Simulation summary

Sb diffusion in fcc Cu (bulk) by PBEsol (remark: the same calculation in r2SCAN missed its lab check) -> energy of Sb in the substitutional position above its ground-state configuration there 0.00 eV, ΔE(Sb_Cu–V_Cu) vs. the lowest-energy Sb configuration there 0.84 eV